Simulation summary

Formula & Space group & System & Theory & Result \\
\hline
Si8C7Ge & Pm & -0.5% biaxial strain in the (001) plane & PET-OMAD-S (machine-learned potential) & elastic strain energy 0.748 meV per atom; average of the two in-plane principal stresses (tension taken as positive) -2.205 GPa \\
SiC4 & R3m, No. 160 & under biaxial strain of +2% in the (0001) plane & MACE-MPA-0 (machine-learned potential) & elastic strain energy 12.93 meV per atom; average of the two in-plane principal stresses (tension taken as positive) 13.26 GPa \\
zinc blende CdTe & F-43m, No. 216 & under biaxial strain of -0.75% in the (001) plane & r²SCAN+D3(BJ) & elastic strain energy 0.506 meV per atom; average of the two in-plane principal stresses (tension taken as positive) -0.305 GPa \\
Na2TaNbO6 & P4/m, No. 83 & under biaxial strain of +2% in the (001) plane & PET-OMAD-S (machine-learned potential) & elastic strain energy 7.776 meV per atom; average of the two in-plane principal stresses (tension taken as positive) 5.021 GPa \\
hexagonal LaBr3 & - & under biaxial strain of +2.4% in the (0001) plane & vdW-DF2 & elastic strain energy 2.891 meV per atom; average of the two in-plane principal stresses (tension taken as positive) 0.538 GPa \\
CdHgSSe & P3m1, No. 156 & [11-20] axis strained by +1.5%, remaining dimensions unchanged & Stillinger-Weber (force field) & elastic strain energy 1.774 meV per atom; stress along the uniaxial loading direction (positive for tension) 1.401 GPa \\
BiSbTe3 & R3m, No. 160 & [11-20], [1-100] shear strain component = +1.5% & SevenNet-0+D3(BJ) (machine-learned potential) & elastic strain energy 0.353 meV per atom; shearing stress (τ) 0.232 GPa \\
Nb2W2Mo & I4/mmm & +3% biaxial strain in the (001) plane & PET-OMat-S (machine-learned potential) & elastic strain energy 36.25 meV per atom; average of the two in-plane principal stresses (tension taken as positive) 11.21 GPa \\
GeBi2S2Te2 & - & nanosheet, uniaxially strained in-plane by +1.6%, normal to a shortest lattice vector & PET-OMat-S (machine-learned potential) & elastic strain energy 0.769 meV per atom; in-plane uniaxial stress (+ tensile, − compressive) 0.694 N/m \\
Sn2Sb2Te5 & R3m & +1% biaxial strain in the (0001) plane & r²SCAN+rVV10 & elastic strain energy 1.477 meV per atom; average of the two in-plane principal stresses (tension taken as positive) 0.692 GPa \\
Sn4GeSi3 & R3m & +1% biaxial strain in the (0001) plane & GFN1-xTB (tight binding) & elastic strain energy 0.801 meV per atom; average of the two in-plane principal stresses (tension taken as positive) 0.590 GPa \\
Co3GeSnS2 & R-3m, No. 166 & -1.5% (0001) biaxial strain, out-of-plane dimension fixed & PET-OMat-S (machine-learned potential) & elastic strain energy 5.028 meV per atom; average of the two in-plane principal stresses (tension taken as positive) -3.813 GPa \\
HfMoFe2Sb2 & R3m, No. 160 & under biaxial strain of +1% in the (0001) plane & PBEsol & elastic strain energy 2.775 meV per atom; average of the two in-plane principal stresses (tension taken as positive) 2.688 GPa \\
InGaO3 & R32, No. 155 & under biaxial strain of +2% in the (0001) plane & PBEsol & elastic strain energy 9.836 meV per atom; average of the two in-plane principal stresses (tension taken as positive) 7.156 GPa \\
cubic BaTiO3 & - & under biaxial strain of +1.5% in the (110) plane & PBEsol & elastic strain energy 6.229 meV per atom; average of the two in-plane principal stresses (tension taken as positive) 5.368 GPa \\
Li2PbGeS4 & I-4, No. 82 & -3% (001) biaxial strain, out-of-plane dimension fixed & SevenNet-0 (machine-learned potential) & elastic strain energy 8.759 meV per atom; average of the two in-plane principal stresses (tension taken as positive) -2.003 GPa \\